N on O's site near the interface of SiO2 on Si(001), 0.3 Å into the Si from interface 2, at a site bonded to 2 Si by HISS (remark: one site in one model; shallow levels aren't counted; includes a wider rearrangement of the stack; its depth differs with its charge) → stable charge with the Fermi level at the VBM of Si 1 e, stable charge with the Fermi level at the CBM of Si -1 e
am-Ga2O3, Ga atom (bonded to 4 O; to 5 O without the defect; 2.46 Å from the defect) at interstitial H (charge +1; as a hydroxyl; nearest metals Ga at 2.4 Å, Ga at 2.5 Å, Ga at 2.7 Å, Ga at 3.0 Å and Ga at 3.5 Å) by r2SCAN (remark: such values missed their lab check; a learned potential made the glass; includes a lasting rearrangement of the glass) → quadrupole coupling C_Q of ⁷¹Ga 23.6 MHz, field-gradient asymmetry η 0.27
bare α-Al2O3(0001), etch step SF6(g) → 3 F (each on 1 Al) + SF3 (near the surface, with no covalent bond to it), where the SF3 is held as a cation (SF6 breaking its S-F bond), 1.37 nm² cell by transition-state theory on r²SCAN+rVV10 (remark: not checked against measurements; a spin crossing wasn't calculated; the saddle may be that of another motion) → log10 of the rate of crossing the barrier in s⁻¹ (from the gas at 1 Torr, per free site, 25 °C) -4.0, log10 of the rate of crossing the barrier in s⁻¹ (from the gas at 1 Torr, per free site, 250 °C) -0.5, log10 of the rate of crossing the barrier in s⁻¹ (from the gas at 1 Torr, per free site, 600 °C) 1.6, log10 of the rate constant of crossing the barrier in s⁻¹ (from the adsorbed state, 25 °C) -0.3, log10 of the rate constant of crossing the barrier in s⁻¹ (from the adsorbed state, 250 °C) 6.1, log10 of the rate constant of crossing the barrier in s⁻¹ (from the adsorbed state, 600 °C) 9.6
atomic Si adsorbed on Si-terminated NiSi2(111) precovered with 15.6 Si per nm², 1.15 nm² cell by r²SCAN+rVV10//rev-vdW-DF2 (remark: the same calculation in rev-vdW-DF2 missed its lab check on clean surfaces; the surface itself rearranges) → formation energy (against SiH4(g) and H2(g)) 1.08 eV, change in adsorption energy from the clean surface (positive if weaker) 1.07 eV
gas-phase dissociative electron attachment e⁻ + Zr(NMe2)3(OSiH3) → Zr(NMe2)2(OSiH3)⁻ + NMe2 by PBE0-D3(BJ)//ωB97X-D3(BJ) (remark: not checked against measurements) → thermochemical threshold energy at 0 K 3.38 eV
Zr2Si (I4/mcm), randomly placed Zr vacancies, 6.2 per 100 lattice sites, or 9% of the Zr sites, begun with parallel moments, atoms at rest, averaged over directions by LDA + Kubo-Greenwood on PBEsol geometries (remark: from only one cell; not fully relaxed; relaxed without spin) → residual resistivity of one spin channel alone (spin parallel to the starting moments) 270 μΩ cm, residual resistivity of one spin channel alone (spin antiparallel to the starting moments) 270 μΩ cm
isolated W atom adsorbed on Mo(110) covered by two pseudomorphic Pd overlayers by RPBE (remark: not checked against measurements; the adatom is metastable, as it's lower once it enters or rearranges the surface; it may sink or react before it hops; the adatom is partly embedded, or the surface buckles under it; the added element's arrangement is assumed) → hopping diffusion barrier in the easiest direction 0.556 eV
BaF2(111), reaction BaH* + F* + H2(g) → BaH2* + HF(g) at a top Ba atom (originally bonded to 7 F), 1.48 nm² cell by rev-vdW-DF2//r²SCAN+rVV10 (remark: not checked against measurements) → reaction energy of the ligand's uptake 2.46 eV
wurtzite GaN (P63mc), Mn on Ga's site next to interstitial N, charge 0, spin 5/2, about C1 symmetry, nucleus: Ga with 4 N at 1.92 to 1.96 Å, 3.13 Å from the atom with the most spin by HSE06 (remark: a state with opposed spins is lower; not HSE06's ground state; the isotropic part lacks core polarization) → isotropic ⁶⁹Ga hyperfine coupling a 10.6 MHz, axial ⁶⁹Ga hyperfine coupling b (A∥ = a + 2b) 0.76 MHz
Mo-atom interstitial in amorphous SiCN:H film material with hydrogen concentration of 21 at.%, Fermi level at mid-gap by PBEsol on r²SCAN geometries (remark: not checked against measurements; the glass is a bond-switching model; no lower charge was tried; the guest binds to a flaw of the glass in some cells) → most stable charge state 0.00 e
sinoite (disilicon dinitride oxide), chromium on the silicon site (Cr_Si), charge 0, spin 1, about C1 symmetry, nucleus: Cr with 1 O at 1.73 Å and 3 N at 1.82 to 1.84 Å, part of the defect and with the most spin by r²SCAN on HSE06 geometries → net spin on the atom (in its Voronoi cell) 1.853 electrons
amorphous gallium zinc oxide with an atomic Ga:Zn ratio of 5:1, O atom (neighbours Ga at 1.80 Å (which has 4 O), Ga at 1.84 Å (3 O); 2.34 Å from the defect) at an O vacancy (charge 0; the missing O was bonded to 3 Ga; nearest metals Ga at 1.2 Å, Ga at 1.7 Å, Ga at 2.6 Å, Ga at 3.1 Å and Ga at 3.1 Å), 1 eV broadening, energy scale calibrated to ZnO's measured peak by r²SCAN with a full core hole (remark: such values missed their lab check; a learned potential made the glass; includes a lasting rearrangement of the glass) → onset of the O K-edge absorption (where the cross-section reaches 0.25 Mb) 531.49 eV, centroid of the O K-edge absorption (over 528 to 548 eV) 538.45 eV, peak energy of the O K-edge absorption (1st of 4 peaks) 532.7 eV, peak energy of the O K-edge absorption (2nd of 4 peaks) 537.3 eV, peak energy of the O K-edge absorption (3rd of 4 peaks) 542.7 eV, peak energy of the O K-edge absorption (4th of 4 peaks) 547.2 eV